Simulation summary

Task: estimate the r2SCAN meta-GGA result for Li3ZnNb4O12 (No. 1).
Answer: plasma energy 2.07 eV, Fermi velocity v_F (rms) 2.52 ×10⁵ m/s, ρ_0 × λ 30.3 ×10⁻¹⁶ Ω m², minimum plasma frequency 1.64 eV, maximum plasma frequency 2.50 eV and resistivity–mean free path product along the best axis 21.4 ×10⁻¹⁶ Ω m²